DFT results

| Formula | Space group | Theory | Resistivity times mean free path along worst axis [×10⁻¹⁶ Ω m²] |
|---|---|---|---|
| Au3In2Bi2 | C2/m | r²SCAN+rVV10 | 23.5 |